DFT results

| compound | case | functional | remark | quadrupole coupling C_Q of ¹⁷O [MHz] | field-gradient asymmetry η |
|---|---|---|---|---|---|
| low-density a-InGaZnO<sub>4</sub> (ρ = 4.75 g/cm³) | O atom (bonded to 1 In and 2 Ga at 1.86 to 2.16 Å), quenched, defect-free, sample ID 2 | r²SCAN | such values missed their lab check; a learned potential made the glass | 5.04 | 0.48 |